DFT results

HSE06 hybrid DFT run on Cs2PtIClBr2 (Pm) finished: crystal density = 4.215 g/cc, mean NN distance = 2.770 Å, cell parameter a = 7.885 Å, cell parameter along the b axis = 4.982 Å, c = 7.891 Å, conventional unit cell angle β = 95.72 degrees
r2SCAN meta-GGA run on Ag3Te2(001) slab (P-421m), 10.2 Å film finished: surface energy per unit area = 0.26 J m-2
WC run on AgAt (silver astatide) (F-43m), (110) face, 7.0 Å film finished: electron affinity (EA) = 3.85 eV
WC run on Ni5Si(010) slab (Pmmn), 10.9 Å film finished: density of states within about 0.2 eV of the Fermi energy = 1.256 states/eV per atom, degree of spin polarisation around EF = -41.08 %, largest on-site spin moment = 0.311 μ_B
mBEEF run on MgHfCuZn (F-43m) finished: density of states within about 0.2 eV of the Fermi energy = 0.392 states/eV per atom, average Fermi velocity = 6.452 10⁵ m/s
HSE06 hybrid DFT run on Cu4Al (P-3m1), (10-10) surface, 9.1 Å film finished: vacuum work function = 4.39 eV
DFT-LDA run on TiPtSe3Te (P3m1), In_Pt, 1 in 4 finished: density of states within about 0.4 eV of the Fermi energy = 0.512 states/eV per atom
vdW-DF3-opt2 run on ordered LiNbSe1.5S0.5(11-20) slab (P3m1), 8.6 Å film finished: valence band maximum below the vacuum level = 4.58 eV